a NiLaGe(112̄0) slab (P6₃/mmc) (film thickness 4.1 Å) was studied in HSE06 (remark: doubtful: it includes the strain energy of another functional's geometry), where its γ_surf equals 1.31 J/m^2.
a MgH₂OCl₂(001) slab (Pnma) (film thickness 16.9 Å) was studied in PBEsol, where its γ_surf equals 0.91 J/m^2.